Simulation summary

Calculations on a neutral Ba monovacancy (VBa) (next to 11 Ba and 1 La) in Ba₈La (I4/mmm) (27-atom simulation cell) with DFT-r2SCAN yield a mean outward shift of the defect site's first shell of neighbours of -0.054 Å and a largest shift of a host atom of 0.296 Å.
With DFT-r2SCAN, we obtain for a neutral Ca-on-Ba antisite defect (CaBa) in Ba₂CaFeO₆ (Fm-3m) (30-atom simulation cell) a mean outward shift of the defect site's first shell of neighbours of -0.034 Å and a largest shift of a host atom of 0.168 Å.
With DFT-r2SCAN, we obtain for a neutral Sc monovacancy (VSc) (next to 4 In and 8 Sc) in Sc₆InGa (P4/mmm) (32-atom simulation cell) a mean outward shift of the defect site's first shell of neighbours of -0.049 Å and a largest shift of a host atom of 0.101 Å.
Calculations on a neutral Ru monovacancy (VRu) in RuPd₇ (Fm-3m) (32-atom simulation cell) with DFT-r2SCAN yield a mean outward shift of the defect site's first shell of neighbours of 0.017 Å and a largest shift of a host atom of 0.017 Å.
With DFT-r2SCAN, we obtain for a neutral W monovacancy (VW) (next to 4 Mo and 4 W) in W₂Mo (Cmmm) (24-atom simulation cell) a mean outward shift of the defect site's first shell of neighbours of -0.023 Å and a largest shift of a host atom of 0.025 Å.
With DFT-r2SCAN, we obtain for a neutral Ru vacancy in Zr4RuPd (P4/mmm) (24-atom cell) a mean outward shift of the defect site's first shell of neighbours of -0.017 Å and a largest shift of a host atom of 0.072 Å.
Calculations on a neutral Hf-on-Mg antisite defect (HfMg) (site 1 of 3) in Mg₅HfAu₆ (P-1) (24-atom simulation cell) with DFT-r2SCAN yield a mean outward shift of the defect site's first shell of neighbours of -0.010 Å and a largest shift of a host atom of 0.044 Å.
With DFT-r2SCAN, we obtain for a neutral Ge monovacancy (VGe) (site 3 of 9) in Ge₉Si₅ (Cm) (42-atom simulation cell) a mean outward shift of the defect site's first shell of neighbours of -0.288 Å and a largest shift of a host atom of 0.434 Å.
With DFT-r2SCAN, we obtain for a neutral Pt-on-Mo antisite defect (PtMo) in MoPt₂Ag (P4/mmm) (32-atom simulation cell) a mean outward shift of the defect site's first shell of neighbours of 0.015 Å and a largest shift of a host atom of 0.020 Å.
Calculations on a neutral Bi monovacancy (VBi) in Sc₄InBiN₂ (P-6m2) (32-atom simulation cell) with DFT-r2SCAN yield a mean outward shift of the defect site's first shell of neighbours of -0.006 Å and a largest shift of a host atom of 0.479 Å.
With DFT-r2SCAN, we obtain for a neutral Hf-on-Al antisite in HfAuAl (F-43m) (48-atom cell) a mean outward shift of the defect site's first shell of neighbours of 0.045 Å and a largest shift of a host atom of 0.053 Å.
With DFT-r2SCAN, we obtain for a neutral Hf-on-Sr antisite defect (HfSr) in Sr₂HfTiO₆ (C2/m) (30-atom simulation cell) a mean outward shift of the defect site's first shell of neighbours of -0.067 Å and a largest shift of a host atom of 0.731 Å.
With DFT-r2SCAN, we obtain for a neutral Cu monovacancy (VCu) in SrPtCuAs₂ (P4/nmm) (30-atom simulation cell) a mean outward shift of the defect site's first shell of neighbours of 0.102 Å and a largest shift of a host atom of 0.135 Å.
Calculations on a neutral Ni monovacancy (VNi) (site 2 of 3) in TaRhNi₂ (Amm2) (32-atom simulation cell) with DFT-r2SCAN yield a mean outward shift of the defect site's first shell of neighbours of -0.014 Å and a largest shift of a host atom of 0.048 Å.
With DFT-r2SCAN, we obtain for a neutral Ag monovacancy (VAg) in Ba₄Ag₂Ga (R-3m) (28-atom simulation cell) a mean outward shift of the defect site's first shell of neighbours of 0.046 Å and a largest shift of a host atom of 0.094 Å.
With DFT-r2SCAN, we obtain for a neutral Nb-on-Sc antisite defect (NbSc) in Sc₂NbB₆ (P6/mmm) (27-atom simulation cell) a mean outward shift of the defect site's first shell of neighbours of -0.004 Å and a largest shift of a host atom of 0.009 Å.
With DFT-r2SCAN, we obtain for a neutral Co-on-vanadium antisite defect (Co_V) in V₂Co₂Au (P4/mbm) (30-atom simulation cell) (remark: doubtful) a mean outward shift of the defect site's first shell of neighbours of 0.003 Å and a largest shift of a host atom of 0.055 Å.
Calculations on a neutral Zn-on-Rh antisite in ScRhZn4 (F-43m) (24-atom cell) with DFT-r2SCAN yield a mean outward shift of the defect site's first shell of neighbours of 0.016 Å and a largest shift of a host atom of 0.019 Å.
Calculations on a neutral N monovacancy (VN) (next to 3 In and 1 Sc) in ScInAlN₃ (P3m1) (48-atom simulation cell) with DFT-r2SCAN yield a mean outward shift of the defect site's first shell of neighbours of -0.095 Å and a largest shift of a host atom of 0.114 Å.
Calculations on a neutral Pd-on-La antisite defect (PdLa) in La₂IrPd₃Ga₄ (P-4m2) (30-atom simulation cell) with DFT-r2SCAN yield a mean outward shift of the defect site's first shell of neighbours of -0.035 Å and a largest shift of a host atom of 0.184 Å.
Calculations on a neutral Cd monovacancy (VCd) (site 1 of 3) in MgCd₃Hg₂Te₆ (P3m1) (36-atom simulation cell) with DFT-r2SCAN yield a mean outward shift of the defect site's first shell of neighbours of -0.219 Å and a largest shift of a host atom of 0.302 Å.
Calculations on a neutral Si vacancy in ZnMnSiO5 (P-1) (32-atom cell) with DFT-r2SCAN (remark: not the ground state; doubtful) yield a mean outward shift of the defect site's first shell of neighbours of 0.153 Å and a largest shift of a host atom of 0.547 Å.
With DFT-r2SCAN, we obtain for a neutral Au vacancy in HfPdAu2 (Pmmn) (32-atom cell) a mean outward shift of the defect site's first shell of neighbours of -0.050 Å and a largest shift of a host atom of 0.123 Å.
Calculations on a neutral Zr vacancy in CaZr2Zn6 (P6/mmm) (27-atom cell) with DFT-r2SCAN (remark: doubtful: the cell's symmetry or starting geometry may have kept it from a lower structure) yield a mean outward shift of the defect site's first shell of neighbours of 0.004 Å and a largest shift of a host atom of 0.045 Å.